Computed values

crystal	symmetry	functional	average volume per atom [Å³/atom]
D019 Ti3Sn	P63/mmc	HSE06	17.6
Ag4InY	#65	PET-OMat-S (machine-learned potential)	21.5